Calculations on the recoil ejection of Si from the surface of F-terminated Si(100)-(2×1) (one F per dimer atom) (kick along the outward normal to Si, 4 Si-Si bonds to the surface, 2.71 Å below the highest atom, 1.18 nm² cell at 0 K, one trajectory at 13.61 eV recoil) with r²SCAN molecular dynamics yield a height of the Si atom above its initial position at 55.36 fs of 3.56 Å, a height of the Si atom above its initial position at 67.39 fs of 4.08 Å, a height of the Si atom above its initial position at 78.66 fs of 4.51 Å, a height of the Si atom above its initial position at 93.81 fs of 5.03 Å and a height of the Si atom above its initial position at 110.54 fs of 5.56 Å.